PET-OMat-S (machine-learned potential) gives Ag2F5LiNa2 (Imm2) a volume per atom of 13.5 Å³/atom.
PBEsol predicts that AsNb2O10Ta (Pm) (P = 16 GPa) has a theoretical band-gap energy of 0.41 eV.
MACE-MPA-0 (machine-learned potential) predicts that GeO8Si3 (P4/mmm) has an enthalpy of formation of -1.66 eV/atom.
PBEsol predicts that rock-salt CNb has a mean density of states in a window of roughly ±0.2 eV centred on E_F of 0.360 states/eV per atom and a mean Fermi velocity ⟨v_F⟩ of 8.177 10⁵ m/s.
PBEsol gives InN3Sc2 (Immm) a theoretical smallest direct gap of 1.578 eV.
In the lab, Si (Fd-3m) shows a Poisson's ratio of 0.28 (298 K), a microindentation hardness of 1150 kgf/mm², a longitudinal speed of sound of 8429 m/s and a transverse speed of sound of 5.34 km/s. In the lab, Si (diamond, Fd-3m) shows a Debye temperature of 650 K (0 K). GFN1-xTB (tight binding) gives hexagonal diamond Si an elastic stiffness coefficient c44 of 34.58 GPa, a Poisson's ratio ν_H in the Hill approximation of 0.271, an empirically estimated Vickers hardness of 6.753 GPa, a longitudinal sound velocity v_l (polycrystalline) of 8.204 km s⁻¹, a transverse elastic wave velocity in the polycrystal of 4.596 km s⁻¹ and an elastic Debye temperature θ_D of 543.3 K.
PBEsol gives AuNaO8Re2 (I-4) a theoretical smallest direct gap of 1.208 eV.
LDA gives B8OsRh3 (Amm2) a mean density of states in a window of roughly ±0.4 eV centred on E_F of 0.407 states/eV per atom.